PET-OMat-S (machine-learned potential) gives Ca₆SeTe₅ (space group C2/m, #12) an enthalpy of formation of -1.7 eV per atom. PBEsol predicts that Sr₂MgH₆ (space group P3̄m1, #164) has an enthalpy of formation of -0.5 eV per atom. r2SCAN+SOC predicts that Ba2CuZn (space group R3m) (remark: doubtful: it includes the strain energy of another functional's geometry) has an enthalpy of formation of -0.1 eV per atom. r2SCAN+rVV10 gives CrIr₃ (space group Pm3̄m, #221) (remark: doubtful: it includes the strain energy of another functional's geometry) an enthalpy of formation of -0.2 eV per atom. r2SCAN+rVV10+SOC predicts that a two-dimensional (2D) nanosheet of Ge₄SSe₂Te (space group Pm, #6) (1 layer) has an enthalpy of formation of 0.0 eV per atom. r2SCAN+rVV10 predicts that CaGa₂SiN₄ (space group I4̄2m, #121) has an enthalpy of formation of -1.0 eV per atom. SOGGA gives HfSnPtSe6 (space group R3) (remark: doubtful: it includes the strain energy of another functional's geometry) an enthalpy of formation of -0.6 eV per atom. PBEsol gives BeCdSn₂As₄ (space group I4̄, #82) an enthalpy of formation of -0.1 eV per atom. r2SCAN gives InGaAl₄Sb₄As₂ (space group Cm, #8) an enthalpy of formation of -0.3 eV per atom. HSE06 gives BaSrCu₂Ge₆ (space group Amm2, #38) an enthalpy of formation of -0.3 eV per atom. r2SCAN gives SrAuP (space group I4₁md, #109) an enthalpy of formation of -1.0 eV per atom. r2SCAN+D3(BJ) predicts that a two-dimensional (2D) nanosheet of AgCrO₃F (space group C2/m, #12) (1 layer) has an enthalpy of formation of -1.5 eV per atom. PBEsol gives Sr2Pd3 (space group Cmce) an enthalpy of formation of -0.6 eV per atom. PBEsol gives CaP₃ (space group C2/m, #12) an enthalpy of formation of -0.7 eV per atom. PET-MAD-S 1.6 (machine-learned potential) predicts that PtPd₄Bi (space group C2/m, #12) has an enthalpy of formation of -0.2 eV per atom. PET-MAD-S 1.6+D3(BJ) (machine-learned potential) gives a two-dimensional (2D) nanosheet of BSe (space group Fmm2, #42) (1 layer) an enthalpy of formation of -0.2 eV per atom.